Computed values

Y3MnAl3Ge2 (P-62m)
functional: DFT (PBEsol)
remark: not the ground state
aggregate shear-wave velocity V_S: 3.640 km/s
Θ_D (elastic): 447.9 K

ordered MoS₁.₅Te₀.₅ (Pmm2), neutral molybdenum monovacancy (site 4 of 4), 24-site supercell
functional: DFT-LDA
remark: doubtful: the moment doesn't fit the electron count, so bands are partly filled on this k-mesh
total spin magnetic moment of the cell: 0.980 μB
largest single-site spin moment (m_max): 0.191 μB